Simulation summary

Cs1 Ga1 O1 S1 in Pmm2, constrained to the CsGaOSe lattice by DFT (PBE) => average DOS within approximately ±0.2 eV of the Fermi level 0.086 states/eV per atom
In1 O3 V1 in R3c by DFT (PBEsol) => average DOS within approximately ±0.2 eV of the Fermi level 0.605 states/eV per atom, spin polarization ratio near the Fermi energy 96.78 %, largest local magnetic moment (spin contribution) 1.455 μ_B
Ag3 Cu3 Sn2 in P4mm, -1.5% isotropic strain within the (001) plane by r2SCAN meta-GGA => average DOS within approximately ±0.2 eV of the Fermi level 0.269 states/eV per atom, average in-plane normal stress (+ tensile, − compressive) -0.819 GPa
Cd1 O1, two-dimensional crystal by PBE+D3(BJ) => average DOS within approximately ±0.2 eV of the Fermi level 0.080 states/eV per atom
Co1 Fe1 Ni1 Pt1 in Pmmm, -1.6% isotropic strain within the (001) plane by SCAN => average DOS within approximately ±0.2 eV of the Fermi level 0.443 states/eV per atom, average vF 4.886 10⁵ m/s, spin polarization ratio near the Fermi energy -26.05 %, largest local magnetic moment (spin contribution) 3.183 μ_B
Ni1 Se1 Te1 in P3m1, uniaxially strained by +1% along [0001] by PW91 => average DOS within approximately ±0.2 eV of the Fermi level 0.486 states/eV per atom, average vF 5.169 10⁵ m/s, energy relative to the unstrained structure 0.202 meV per atom, tension-positive uniaxial stress 0.431 GPa
Ba1 Cr1 Sb2 in I4/mmm, at 6 gigapascals by DFT (PBE) => average DOS within approximately ±0.2 eV of the Fermi level 0.656 states/eV per atom, largest local magnetic moment (spin contribution) 2.823 μ_B
Ag2 Cd1 Pb1 in F4̄3m by LAK => average DOS within approximately ±0.2 eV of the Fermi level 0.364 states/eV per atom, average vF 10.32 10⁵ m/s